Calculated properties

| crystal | space group | method | spectral reflectance R(λ) at 450 nm [%] | spectral reflectance R(λ) at 550 nm [%] | spectral reflectance R(λ) at 633 nm [%] | spectral reflectance R(λ) at 650 nm [%] |
|---|---|---|---|---|---|---|
| LaY$_3$ | No. 194 | r²SCAN | 58 | 56 | 55 | 54 |